compound; symmetry; system; method; remark; result
PbMg4SeTe4; I4/mmm; at a pressure of 2 GPa; HISS+SOC; -; calculated electronic band gap 1.0 eV
Fr2NbSeBr5; I4mm; -; HSE06; doubtful; hole effective mass mh* harmonically averaged over directions 1.994 m₀
LaMo2Sn2C; P4/mmm; -; PET-OMAD-S (machine-learned potential); without LO-TO splitting; highest optical phonon frequency at Γ 505 1/cm
Sn5Ge4Pb3; Cm; -; PBEsol; -; lowest ω_opt(Γ) (< 0 if imaginary) 12.27 1/cm
CuAg2C3N3S3; Cm; +3.6% (001) biaxial strain, out-of-plane dimension fixed; HSE12s; -; "calculated smallest valence-to-conduction band gap at the same k-point 3.675 eV; E_strain 6.470 meV atom⁻¹; average in-plane normal stress (+ tensile, − compressive) 1.410 GPa"
Zr3ZnN; Pm-3m; -; PBEsol; -; "DOS near EF (about ±0.2 eV) 0.522 states/eV per atom; orientationally averaged unscreened plasma frequency 3.531 eV; directionally averaged resistivity–mean free path product 16.68 10⁻¹⁶ Ω m²"
MnPbAl2; I4/mmm; -; LDA+SOC; -; net spin moment 0.8 μB per atom
Cu2PbTe3; Imm2; -; PBEsol; -; lowest ω_opt(Γ) (< 0 if imaginary) 32.61 1/cm